DFT results

At the LAK level, a neutral C-on-N antisite in HfWCN (P3m1) (36-atom cell, from the pure elements) (remark: doubtful: it includes the strain energy of another functional's geometry) shows an E_form of 2.0 eV. At the r2SCAN+D3(BJ)-ATM level, the (11-20) surface of KO3Br (R3m) (14.8 Å film) shows a specific surface energy of 0.3 J m⁻². According to PBE+D3(BJ), a neutral indium-site vacancy (3-fold site) in In₂CTe (R3m) (-1% biaxial strain in the (0001) plane of the ordered structure, 28-atom supercell, referenced to the pure elements) (remark: doubtful: it includes the strain energy of another functional's geometry) has an E_form of 3.6 eV. According to PBE+D3(BJ), LuNbSe₆ (Pm) has an enthalpy of formation of -0.9 eV atom⁻¹. At the r²SCAN level, the (110) surface of CrTaO₄ (chromium(III) tantalate) (I4₁md) (4.6 Å thick) shows a largest atomic spin magnetic moment of 2.341 μB. At the EAM (force field) level, AgPd₃ (Pm3̄m) shows a Voigt–Reuss–Hill shear modulus of 43.01 GPa, a polycrystalline Young's modulus (Hill) of 119.1 GPa, an alloy formation energy referenced to the Fm3̄m phases of silver and palladium of 55.25 meV atom⁻¹, a Poisson's ratio (Hill) of 0.384, a polycrystalline longitudinal sound velocity of 4.427 km/s and a shear sound speed (polycrystalline) of 1.918 km/s. According to WC, a neutral copper-on-nickel antisite defect in NiCu (P4/nmm) (32-atom supercell) has a largest atomic spin magnetic moment of 0.403 μB. At the LDA level, the (010) surface of In₂Ga₃P₂As₃ (Imm2) (6.1 Å thick) (remark: doubtful: it includes the strain energy of another functional's geometry) shows a specific surface energy of 0.8 J m⁻². According to PBEsol+D3(BJ), an aluminum dopant on a germanium site (site 2 of 2) in Ge₃SiO₈ (C2) (site fraction 1/6) (remark: doubtful: it includes the strain energy of another functional's geometry) has a ΔE_sub of -0.6 eV. At the PBE level, the (100) surface of TiMoSi₂ (Pmn2₁) (3.9 Å thick) shows a mean density of states in a window of roughly ±0.2 eV centred on E_F of 0.853 states/eV per atom. According to PBEsol, a 2D sheet of In₂GaSb₃Te₉ (remark: doubtful: the cell and its end members may not have kept one structure) has a mixing enthalpy ΔH_mix with respect to InSbTe₃ and GaSbTe₃ in the same 2D structure of 0.524 meV atom⁻¹. At the vdW-DF-cx level, the (100) surface of PtNiGe2 (Pmn21) (7.2 Å film) shows a mean density of states in a window of roughly ±0.4 eV centred on E_F of 0.505 states/eV per atom.